First-principles data

[GGA-PBEsol] hydroxylated α-cristobalite SiO2(101) (single silanols, 4.9 OH/nm²), band of the skeletal bend at Ru bonded to six C and O (mixed with the skeletal bend at C bonded to O and Ru; skeletal bend at CH bonded to two C and Ru; one mode per cell) at the reacting site after the step Ru(chd)(CO)3 → Ru(chd)(CO)2* + CO (chd = 1,3-cyclohexadiene), cell covering 1.6 square nanometres (remark: not checked against measurements; the product may have lower forms): infrared intensity (per cell, field normal to the surface) = 7.8 km/mol
[GGA-PBEsol] Si(001)-(2×1) surface terminated with hydrogen except at the reaction site, band of the bend of GeH bonded to Ge and two Si (2 modes per cell) at the reacting site after the step Ge2H6(g) → Ge2H5* + H* (at the two atoms of one dimer (bare Ge and bare Ge)), cell covering 2.4 square nanometres (remark: not checked against measurements; the product may have lower forms; rough, from few k-points): infrared intensity (per cell, summed over both in-plane directions) = 650 km/mol
[GGA-PBEsol] OH-terminated α-Al2O3(0001) with 15.3 bridging OH nm⁻², band of the O-H stretch of hydrogen-bonded OH bonded to two Al (the lower in wavenumber of 2 such; one mode per cell) at the reacting site before the step O-H* + O-Hf(OH)3* → (O)2Hf(OH)2* + H2O (earlier: HfCl4 binds at O-H and loses Cl as HCl, then H2O replaces the grafted group's Cl with OH, releasing HCl (three times)), cell covering 1.4 square nanometres (remark: not checked against measurements; rough, from few k-points): infrared intensity (per cell, summed over both in-plane directions) = 650 km/mol
[rev-vdW-DF2] a-HfO2 surface at a coverage of 6.7 OH/nm², band of the O-H stretch of hydrogen-bonded OH bonded to two Hf (one mode per cell) at the reacting site before the step O-H* + HfCl4 → O-HfCl3* + HCl, cell covering 1.2 square nanometres (remark: not checked against measurements; one small patch, and a learned potential made the glass): infrared intensity (per cell, field normal to the surface) = 8.6 km/mol
[r2SCAN+rVV10] β-Si3N4(0001) with surface densities of 6.0 nm⁻² for NH2 and 6.0 nm⁻² for NH, band of the Si-N stretch of NH2 bonded to Hf and Si (mixed with the motion of the slab's own bonds; symmetric Si-N stretch of N bonded to Hf and two Si; 5 modes per cell) at the reacting site after the step N-HfCl2(NH2)* + NH3 → N-HfCl(NH2)2* + HCl (earlier: HfCl4 binds at N-H and loses Cl as HCl, then NH3 replaces the grafted group's Cl with NH2, releasing HCl), cell covering 1.5 square nanometres (remark: not checked against measurements; the product may have lower forms; less sure, as it couples to atoms that were held): infrared intensity (per cell, field normal to the surface) = 180 km/mol
[r2SCAN+rVV10] amorphous InGaZnO4 with 6.9 OH per nm², band of the bend of OH bonded to Ga and W (mixed with the symmetric Ga-O stretch of OH bonded to Ga and W; the 2nd highest in wavenumber of 3 such; one mode per cell) at the reacting site after the step O-WF5* + H2O → O-WF4(OH)* + HF (earlier: WF6 binds at O-H and loses F as HF), 1.2 nm² cell (remark: not checked against measurements; one small patch, and a learned potential made the glass; the product may have lower forms): infrared intensity (per cell, field normal to the surface) = 4.7 km/mol
[GGA-PBEsol] clean Mo(110), band of the skeletal bend at N bonded to two C and two Mo (the higher in wavenumber of 2 such; one mode per cell) at the reacting site after the step NMe2* → MeN=CH2* + H* (earlier: NMe2 is adsorbed alone), cell covering 1.1 square nanometres (remark: not checked against measurements; the product may have lower forms): infrared intensity (per cell, field normal to the surface) = 0.0 km/mol
[GGA-PBEsol] clean Ir(111), band of the C-H stretch of CH bonded to two C and Ir (2 modes per cell) at the reacting site after the step Pt(MeCp)Me3 → Pt(MeCp)Me2* + Me*, cell covering 1.0 square nanometres (remark: not checked against measurements; other bonds also changed, which the equation doesn't show; the product may have lower forms): infrared intensity (per cell, field normal to the surface) = 0.3 km/mol
[rev-vdW-DF2] Ru(0001), with a quarter layer of O in hcp hollows (2×2), band of the Ti-Cl stretch of Cl bonded to Ti (one mode per cell) at the reacting site after the step TiCl4 → TiCl3* + Cl*, 1.0 nm² cell (remark: not checked against measurements; the product may have lower forms): infrared intensity (per cell, field normal to the surface) = 36 km/mol